First-principles data

α-BaAlF5 was studied in DFT (r2SCAN), where its n_a equals 1.479, its refractive index for polarisation parallel to the b-axis equals 1.489 and its index of refraction for c-polarized light equals 1.494.
Within DFT (r2SCAN), Ge3SiO8 [P3_221] is found to have a refractive index for light polarized perpendicular to the c axis of 1.662 and an index of refraction for c-polarized light of 1.684.
ZnO [P6_3mc] was studied in DFT (r2SCAN), where its refractive index for light polarized perpendicular to the c axis equals 2.113 and its index of refraction for c-polarized light equals 2.116. Experimentally, ZnO (wurtzite, P63mc) has a refractive index of 2 (single crystal, at 600 nm, in the basal plane) and a refractive index of 2.015 (along c, wavelength within 546-633 nm).
orthorhombic LiGaS2 was studied in DFT (r2SCAN), where its n_a equals 2.144, its refractive index for polarisation parallel to the b-axis equals 2.104 and its index of refraction for c-polarized light equals 2.145.
Al4CO4 [Cmc2_1] was studied in DFT (r2SCAN), where its n_a equals 1.779, its refractive index for polarisation parallel to the b-axis equals 1.755 and its index of refraction for c-polarized light equals 1.785. Experimentally, Al4CO4 (orthorhombic) has a refractive index of 1.985 (at 589 nm, least principal value) and a refractive index of 2.01 (at 589 nm, greatest principal value).
Ca2GeB2O7 [P-42_1m] was studied in DFT (r2SCAN), where its refractive index for light polarized perpendicular to the c axis equals 1.776 and its index of refraction for c-polarized light equals 1.745.
Within DFT (r2SCAN), Nd3GaO6 [Cmc2_1] is found to have a n_a of 1.995, a refractive index for polarisation parallel to the b-axis of 1.987 and an index of refraction for c-polarized light of 2.019.
CaAs2S4 [P1] was studied in r2SCAN and r2SCAN+rVV10, where its refractive index for light polarized at θ = 81° from z and φ = 82° from x equals 2.329, its refractive index for light polarized at θ = 19° from z and φ = −160° from x equals 2.730 and its refractive index for light polarized at θ = 73° from z and φ = −11° from x equals 2.980.
Within r2SCAN and r2SCAN+rVV10, BaBi2SnS6 [R3] is found to have a refractive index for light polarized perpendicular to the c axis of 3.073 and an index of refraction for c-polarized light of 3.064.
Within r2SCAN and r2SCAN+rVV10, Mg4TeSe3 [R3m] is found to have a refractive index for light polarized perpendicular to the c axis of 2.118 and an index of refraction for c-polarized light of 2.111.
MgGaAlTe3Se [P1] was studied in r2SCAN and r2SCAN+rVV10, where its refractive index for light polarized at θ = 74° from z and φ = −97° from x equals 2.555, its refractive index for light polarized at θ = 72° from z and φ = −2° from x equals 2.580 and its refractive index for light polarized at θ = 24° from z and φ = 133° from x equals 2.642.
Within DFT (r2SCAN), CdZn3Se4 [Amm2] is found to have a n_a of 2.539, a refractive index for polarisation parallel to the b-axis of 2.546 and an index of refraction for c-polarized light of 2.543.
wurtzite BP [P6_3mc] was studied in DFT (r2SCAN), where its refractive index for light polarized perpendicular to the c axis equals 2.916 and its index of refraction for c-polarized light equals 3.004. Experiment gives BP (F-43m) a refractive index of 3.34 (at 458 nm, 298 K, Brewster angle) and a refractive index of 3 (at 632.8 nm, 298 K, Brewster angle).
Within DFT (r2SCAN), BaSrSiO4 [P2_12_12_1] is found to have a n_a of 1.788, a refractive index for polarisation parallel to the b-axis of 1.818 and an index of refraction for c-polarized light of 1.793.
Within DFT (r2SCAN), In3AsTeSe2 [Cm] is found to have a refractive index for light polarized at θ = 26° from z and φ = 180° from x of 2.862, a refractive index for light polarized at θ = 64° from z and φ = 0° from x of 2.890 and a refractive index for polarisation parallel to the b-axis of 2.942.
Zr2TiPt4Sb4 [I-42m] was studied in DFT (r2SCAN), where its refractive index for light polarized perpendicular to the c axis equals 4.106 and its index of refraction for c-polarized light equals 4.022.